Calculated properties

Pd5BiS2 [I4/mmm, No. 139] by r²SCAN+rVV10 => volume 17.8 Å^3/atom
Zr4Pt2C3(0001) surface [P-3m1, No. 164], slab: large by r2SCAN => fluorine adsorption energy calculated with the r²SCAN functional -0.10 eV
Ta4W3C6 [R3] by r2SCAN => formation energy per atom -0.32 eV per atom
Ba6Ge5N2 [Pmmn, No. 59] by r2SCAN => magnetization M 0.00 μB/atom